Calculated properties

Calculations on the Pd_Al defect in α-Al2O3 (charge -2, spin 1/2, about C1 symmetry, nucleus: Al with 6 O at 1.82 to 2.07 Å, 2.8 Å from the atom with the most spin) with HSE06 (remark: the isotropic part lacks core polarization) yield a principal ²⁷Al hyperfine coupling of smallest magnitude of -1.90 MHz, a ²⁷Al principal hyperfine constant A_ii (middle in magnitude) of -4.14 MHz and an aluminum-27 A-tensor principal value with the largest magnitude of -4.27 MHz. Calculations on the (Ti_Al–Y_Al) defect complex in AlN (aluminum nitride) (charge -1, spin 1, about Cs symmetry, nucleus: Al with 4 N at 1.84 to 1.90 Å, 3.15 Å from the atom with the most spin, mean of 2 alike) with HSE06 (remark: the isotropic part lacks core polarization) yield a principal ²⁷Al hyperfine coupling of smallest magnitude of 4.92 MHz, a ²⁷Al principal hyperfine constant A_ii (middle in magnitude) of 5.71 MHz and an aluminum-27 A-tensor principal value with the largest magnitude of 7.14 MHz.